{"compound": "Y6AuP2Se3", "space_group": "C2/m", "method": "r2SCAN", "Y-4d N(EF) per eV per Y atom": 0.73, "Au-5d N(EF) per eV per Au atom": 0.058, "P-3p N(EF) per eV per P atom": 0.082, "Se-4p N(EF) per eV per Se atom": 0.099}
{"compound": "SrLa2MgRu", "space_group": "P4/mmm", "method": "r2SCAN", "Sr-4d N(EF) per eV per Sr atom": 0.71, "La-5d N(EF) per eV per La atom": 0.60, "La-4f N(EF) per eV per La atom": 0.068, "Ru-4d N(EF) per eV per Ru atom": 0.38}
{"compound": "MnRhGa2", "space_group": "P4/mmm", "method": "r2SCAN", "Mn-3d N(EF) per eV per Mn atom": 0.65, "Rh-4d N(EF) per eV per Rh atom": 0.50, "Ga-4s N(EF) per eV per Ga atom": 0.057, "Ga-4p N(EF) per eV per Ga atom": 0.19}
{"compound": "Fe5Ge3", "space_group": "C2/c", "method": "r2SCAN", "Fe-3d N(EF) per eV per Fe atom": 0.59, "Ge-4s N(EF) per eV per Ge atom": 0.052, "Ge-4p N(EF) per eV per Ge atom": 0.22}